HSE06 predicts that Sc₂PtRh₇In₆ [Pm, no. 6] has an energy of mixing from ScRh4In3 and ScPt4In3 in the R-3m structure of 8.433 meV/atom.